Computed values

Nb2SiAs (P6_3/mmc) by PBEsol → average DOS within approximately ±0.2 eV of the Fermi level 0.407 states/eV per atom, shear modulus (VRH average) 84.68 GPa, Young's modulus (Voigt–Reuss–Hill average) 216.8 GPa, elastic stiffness constant C11 229.9 GPa, elastic stiffness constant C12 114.8 GPa, elastic stiffness constant C13 134.8 GPa
C15 HfZn2 (Fd-3m) by PBE → average DOS within approximately ±0.2 eV of the Fermi level 1.121 states/eV per atom
θ-TaN (P-6m2), +4.5% uniaxial strain along [0001] by PBE → average DOS within approximately ±0.2 eV of the Fermi level 0.034 states/eV per atom, strain energy 47.87 meV per atom, applied uniaxial stress (σ > 0 for tension) 30.55 GPa
barium silicide (BaSi) (Cmcm), using the SrSi cell parameters by r²SCAN (remark: doubtful) → average DOS within approximately ±0.2 eV of the Fermi level 0.138 states/eV per atom
fcc Cu, under 3 GPa pressure by PBEsol → average DOS within approximately ±0.2 eV of the Fermi level 0.296 states/eV per atom, Fermi-surface average of vF 10.90 10⁵ m/s, direction-averaged ωp 9.140 eV, direction-averaged resistivity scaling figure of merit (ρ0λ) 6.452 10⁻¹⁶ Ω m² [measured: Cu (Fm-3m) at ambient pressure: plasma energy 8.88 eV (Drude fit to measured dielectric function)]
TaNbSi (P3m1) by PBEsol → average DOS within approximately ±0.2 eV of the Fermi level 0.494 states/eV per atom, Fermi-surface average of vF 5.162 10⁵ m/s, shear modulus (VRH average) 39.22 GPa, Young's modulus (Voigt–Reuss–Hill average) 109.3 GPa, elastic stiffness constant C11 218.4 GPa, elastic stiffness constant C12 123.4 GPa
tin silicide (SnSi3) (P-4m2), using the GeSi3 cell parameters by LDA (remark: doubtful) → average DOS within approximately ±0.2 eV of the Fermi level 0.021 states/eV per atom
alpha-Zr (P63/mmc), +2.4% uniaxial strain along [11-20] by PBE → average DOS within approximately ±0.2 eV of the Fermi level 1.034 states/eV per atom
intermetallic NbWRhAl (P4mm) by r2SCAN+SOC → average DOS within approximately ±0.2 eV of the Fermi level 0.721 states/eV per atom, Fermi-surface average of vF 2.959 10⁵ m/s
tantalum niobium nitride (TaNbN) (P4/nmm) by LDA → average DOS within approximately ±0.2 eV of the Fermi level 0.546 states/eV per atom
intermetallic RuCuAl2 (P4/mmm) by PBE → average DOS within approximately ±0.2 eV of the Fermi level 0.300 states/eV per atom, Fermi-surface average of vF 6.565 10⁵ m/s
ScCo2Si2 (I4/mmm) by LDA → average DOS within approximately ±0.2 eV of the Fermi level 0.501 states/eV per atom
CaNiBN (P4/nmm) by r²SCAN → average DOS within approximately ±0.2 eV of the Fermi level 0.134 states/eV per atom
HfWTiC3 (P3m1) by PBEsol → average DOS within approximately ±0.2 eV of the Fermi level 0.265 states/eV per atom, shear modulus (VRH average) 210.6 GPa, Young's modulus (Voigt–Reuss–Hill average) 511.6 GPa, elastic stiffness constant C11 569.2 GPa, elastic stiffness constant C12 141.3 GPa, elastic stiffness constant C13 183.1 GPa
hcp Mg (P6_3/mmc), +1% (0001) biaxial strain by PBE+D3 → average DOS within approximately ±0.2 eV of the Fermi level 0.424 states/eV per atom, direction-averaged ωp 7.678 eV, basal-plane Drude plasma energy ħω_p 7.550 eV, Drude plasma energy ħω_p along the c axis 7.927 eV, direction-averaged resistivity scaling figure of merit (ρ0λ) 9.613 10⁻¹⁶ Ω m², ρλ figure of merit for basal-plane transport 9.846 10⁻¹⁶ Ω m²
kotulskite (PdTe) (P63/mmc), -2.4% uniaxial strain along [0001] by optB88-vdW → average DOS within approximately ±0.2 eV of the Fermi level 0.540 states/eV per atom, Fermi-surface average of vF 5.581 10⁵ m/s, strain energy 3.725 meV per atom, applied uniaxial stress (σ > 0 for tension) -2.220 GPa